Computed values

formula & space group & theory & result \\
\hline
intermetallic ZrVIr & Amm2, No. 38 & r2SCAN & formation energy from the elements -0.7 eV atom⁻¹ \\
potassium indium antimonide (KInSb$_{4}$) & Pnma, No. 62 & r2SCAN+rVV10 & shear modulus G 15 GPa; modulus of elasticity 37 GPa \\